Calculated properties

With r²SCAN, we obtain for the titanium oxide Ti6O (P-31m, no. 162) (+3.6% uniaxial strain along [0001]) an average lateral strain of -0.756 %.
With LDA, we obtain for the Cr-Ir compound CrIr3 (R-3m, no. 166) a density of states N(E) averaged over approximately EF ± 0.4 eV of 0.835 states/eV per atom, a DOS spin polarization near EF of 30.07 % and a highest spin moment of any atom of 1.375 Bohr magnetons.